First-principles data

tantalum solute at the Σ11[1-10](113) symmetrical tilt grain boundary in face-centered cubic iridium (lowest-energy site, one solute atom per 0.86 nm²) was studied in r2SCAN meta-GGA, where its d_min(Ta-Ir) at the Ta solute equals 2.73 angstrom, its QTAIM charge of the Ta solute equals 1.77 e and its Ta solute Voronoi volume equals 15.1 Å3.